With AM05, we obtain for ordered InSb0.5As0.5 (space group P-6m2) (remark: doubtful: it includes the strain energy of another functional's geometry) an E_form of 0.00 eV atom⁻¹. With DFT (PBEsol), we obtain for MgAu2SiSeTe3 (space group P1) a hole conductivity effective mass (directional harmonic mean) of 0.725 m_0. With DFT (PBEsol), we obtain for Cu2CaSiTe3S (space group Pc) an atomic volume of 25.9 Å³ per atom. With DFT (PBEsol), we obtain for TaHfC2 (space group R-3m) (under biaxial strain of -2% in the (10-10) plane) an atomic volume of 11.2 Å³ per atom.